| Compound | Symmetry | Functional | Remark | Result |
|---|---|---|---|---|
| orthorhombic Tb₂Co₂In | Cmmm | r2SCAN+DMFT at 600 K with a fixed double counting, paramagnetic, from the conductivity under 0.5 eV | - | ħω_p (DMFT, σ(ω) integrated from 0 to 0.5 eV) 4.17 eV |
| rhombohedral Tb₇RhI₁₂ | R-3 | HSE06 hybrid DFT | 4f levels left out | calculated electronic band gap 0.68 eV |
| GePd$_{3}$ | I4/mcm, No. 140 | r2SCAN+rVV10 | - | crystal density 11.08 g/cm^3; energy above the convex hull of competing phases 15 meV/atom; atomization energy per atom 4.78 eV atom⁻¹; density of states at the Fermi level 0.15 per eV per atom |
| Al$_{7}$Sr$_{2}$Zn (110) | P-4m2, No. 115 | r2SCAN meta-GGA | - | work function φ 3.69 eV |